Within DD-RSH-CAM, interstitial Na in diamond (carbon) is found to have a distance from the Na atom to its nearest neighbour, C (charge +1) of 1.72 Å and a distance from the Na atom to its nearest neighbour, C (charge 0) of 1.72 Å. Within DD-RSH-CAM, Na at the Si position in 4H-silicon carbide (on the 2a site with 4 C neighbours at a mean 1.88 Å) is found to have a distance from the Na atom to its nearest neighbour, C (charge +1) of 2.22 Å, a displacement of the Na atom from the lattice site (charge +1) of 0.04 Å, a distance from the Na atom to its nearest neighbour, C (charge 0) of 2.20 Å, a displacement of the Na atom from the lattice site (charge 0) of 0.06 Å, a distance from the Na atom to its nearest neighbour, C (charge -1) of 2.18 Å and a displacement of the Na atom from the lattice site (charge -1) of 0.09 Å.